Calculated properties

TiVGe4 [F222], Mn substituting for V, 1 in 6 | r2SCAN+rVV10 (remark: doubtful) | density of states within about 0.4 eV of the Fermi energy 0.400 states/eV per atom | spin polarisation of the electronic states near the Fermi level 4.38 % | net spin magnetisation per cell 3.833 μ_B | maximum atom-resolved spin moment 3.364 μ_B
trigonal NbSeTe [P3m1, no. 156], antimony atom occupying a selenium lattice site (SbSe) (site 2 of 4), x_Sb = 25% | rev-vdW-DF2 | density of states within about 0.4 eV of the Fermi energy 0.829 states/eV per atom
rhombohedral ScInGe2Sb2Te8 [R3m, no. 160] | rev-vdW-DF2 | density of states within about 0.4 eV of the Fermi energy 0.233 states/eV per atom
tetragonal LaZnSbS [P4/nmm, no. 129], zirconium atom occupying a lanthanum lattice site (ZrLa), site fraction 1/8 | AM05 | density of states within about 0.4 eV of the Fermi energy 0.111 states/eV per atom
tetragonal GeSi2C2Sn [I-4m2, no. 119], bismuth atom occupying a tin lattice site (BiSn), site fraction 1/5 | LDA | density of states within about 0.4 eV of the Fermi energy 0.137 states/eV per atom
tetragonal LaRu2P2 [I4/mmm, no. 139], cobalt atom occupying a ruthenium lattice site (CoRu), site fraction 1/10 | PBEsol | density of states within about 0.4 eV of the Fermi energy 0.521 states/eV per atom
monoclinic OsFeSb3As [Pm, no. 6], phosphorus atom occupying an antimony lattice site (PSb) (next to 2 Fe, 1 Os and 3 Sb), x_P = 16.7% | LDA | density of states within about 0.4 eV of the Fermi energy 0.443 states/eV per atom
cubic Ti2MnOs [Fm-3m, no. 225] | r2SCAN (remark: doubtful) | density of states within about 0.4 eV of the Fermi energy 0.604 states/eV per atom | spin polarisation of the electronic states near the Fermi level -65.58 % | maximum atom-resolved spin moment 1.760 μ_B
tetragonal RuCuAl4 [I422, no. 97] | TPSS | density of states within about 0.4 eV of the Fermi energy 0.485 states/eV per atom
Ga4Bi3Sb [I4mm] | LDA | density of states within about 0.4 eV of the Fermi energy 0.343 states/eV per atom
Rh2P [Fm-3m], neutral Rh vacancy, 24-atom cell | PBE | density of states within about 0.4 eV of the Fermi energy 0.355 states/eV per atom
thiospinel CuTi2S4 | r2SCAN (remark: doubtful) | density of states within about 0.4 eV of the Fermi energy 0.459 states/eV per atom
rhombohedral ordered Ge0.125Si0.875 [R3, no. 146], neutral silicon vacancy (VSi) (site 1 of 3), 32-site supercell | r2SCAN | density of states within about 0.4 eV of the Fermi energy 0.165 states/eV per atom
AuSb2 [Pa-3], neutral Sb-on-Au antisite, 24-atom cell | PBEsol | density of states within about 0.4 eV of the Fermi energy 0.382 states/eV per atom
tetragonal ordered Hf0.8Zr0.2N [I4/mmm, no. 139], oxygen atom occupying a nitrogen lattice site (ON) (next to 2 Hf and 4 Zr), x_O = 10% | r2SCAN | density of states within about 0.4 eV of the Fermi energy 0.311 states/eV per atom
cubic ordered Hf0.75Ti0.25N [Pm-3m, no. 221], zirconium atom occupying a titanium lattice site (ZrTi), site fraction 1/4 | PBE | density of states within about 0.4 eV of the Fermi energy 0.330 states/eV per atom
hexagonal VSe (11-20) surface [P63/mmc, no. 194], 7.3-Å-thick slab | PBEsol (remark: not the ground state) | density of states within about 0.4 eV of the Fermi energy 1.082 states/eV per atom | spin polarisation of the electronic states near the Fermi level 42.01 % | maximum atom-resolved spin moment 1.845 μ_B
tetragonal Zr2TaC2N [I4/mmm, no. 139], neutral interstitial hydrogen (H_i), 30-site supercell | r2SCAN | density of states within about 0.4 eV of the Fermi energy 0.251 states/eV per atom
rhombohedral ordered Si0.5Ge0.4Sn0.1 [R3m, no. 160], antimony atom occupying a germanium lattice site (SbGe) (next to 4 Si), x_Sb = 25% | r2SCAN | density of states within about 0.4 eV of the Fermi energy 0.335 states/eV per atom
TiCrC2 [R-3m] | PBE (remark: doubtful) | density of states within about 0.4 eV of the Fermi energy 0.589 states/eV per atom
trigonal ordered CuS0.5Se0.5 [P3m1, no. 156] | PBE | density of states within about 0.4 eV of the Fermi energy 0.357 states/eV per atom
hexagonal In7Bi [P-6m2, no. 187] | PBE+D3 (remark: doubtful: the k-mesh, or the interpolation on it, may be too coarse) | density of states within about 0.4 eV of the Fermi energy 0.508 states/eV per atom
NaCl-type AlAs, cadmium atom occupying an aluminum lattice site (CdAl), site fraction 1/16 | PBEsol | density of states within about 0.4 eV of the Fermi energy 0.393 states/eV per atom
rock-salt TiN | WC | density of states within about 0.4 eV of the Fermi energy 0.404 states/eV per atom